{"compound": "W at the Σ3(110) twist GB in bcc Mo", "system": "substitutional at Mo site, 4.75 solute atoms/nm²", "method": "r2SCAN", "remark": "the solute's site lies off the boundary plane", "shortest W-Mo distance [Å]": 2.72, "shortest W-W distance [Å]": 2.73, "Bader charge of the W solute [e]": -0.12, "expansion normal to the boundary, relative to the clean one [Å]": 0.01}